Simulation summary

With DFT-r2SCAN, we obtain for the (10-10) face of Rh2NiZn3 (No. 164) (10.8 Å thick) an E_vac − EF of 4.60 eV.